Calculated properties

Task: estimate the DFT-HSE06 result for cadmium selenate in #63 (in the MgSeO4 lattice).
Answer: calculated smallest direct gap 4.419 eV

Task: estimate the GFN1-xTB (tight binding) result for SnSi7C8 in #160 (+1% [11-20] uniaxial strain).
Answer: calculated smallest direct gap 2.501 eV

Task: estimate the WC result for Sc2GaAlS6 in R3 (-1% uniaxial strain along [0001]).
Answer: calculated smallest direct gap 1.817 eV

Q: What does PW91 give for Hf3TiO8 in Amm2?
A: The calculated smallest direct gap is 2.869 eV.

Q: What does PBE0@PBE give for magnesium germanium phosphide in #33?
A: The calculated smallest direct gap is 3.020 eV.
Measurements on MgGeP2 (sphalerite, F-43m) find a band gap of 2.0 eV.

Task: estimate the DFT-PBEsol result for YAgO2 in #194 (+2.4% (0001) biaxial strain).
Answer: calculated smallest direct gap 2.649 eV

Q: What does HSE06@PBE give for TaNbO5 in Pmn21 (+1.5% biaxial strain in the (010) plane, other dimensions held)?
A: The calculated smallest direct gap is 4.586 eV.

Q: What does PBE+D3(BJ) give for In2SeS in #160?
A: The calculated smallest direct gap is 0.568 eV.

Task: estimate the HSE06@PBE result for Al2O3 in C2/m (at 7.5 GPa).
Answer: calculated smallest direct gap 7.171 eV
As measured, Al2O3 (sapphire, R-3c) at ambient pressure has a band gap of 8.86 eV (perpendicular orientation).

Task: estimate the HSE06@PBE result for double perovskite barium zinc tungstate (+2.4% [110] uniaxial strain).
Answer: calculated smallest direct gap 4.913 eV

Q: What does PBE+D3(BJ) give for In5GaN6 in #8 (remark: doubtful: the gap is so narrow that the bands may be crossed or inverted)?
A: The calculated smallest direct gap is 0.066 eV.

Q: What does DFT-HSE06 give for an ultrathin sheet of Sn3SSe5?
A: The calculated smallest direct gap is 1.880 eV.